Computed values

| crystal | system | method | remark | mean energy of the Te s level in the conduction band (above the valence band edge) [eV] | bottom of the Te s level in the conduction band (above the valence band edge) [eV] | top of the Te s level in the conduction band (above the valence band edge) [eV] | filling of the Te s level in the conduction band [%] | share on Te of the Te s level in the conduction band [%] |
|---|---|---|---|---|---|---|---|---|
| 4H polytype of SiC (P6₃mc) with tellurium substituted for 2.08% of its silicon atoms (1.0×10²¹ dopants per cm³) | ordered array of neutral impurities on hexagonal (h) sites, 4 nearest-neighbor C, pure host's r2SCAN lattice, local symmetry 3m, spin-orbit coupling neglected | HSE06 on r2SCAN geometries | not checked against measurements; another form is close in energy, and other methods may prefer it | 3.82 | 3.82 | 3.83 | 0.0 | 32 |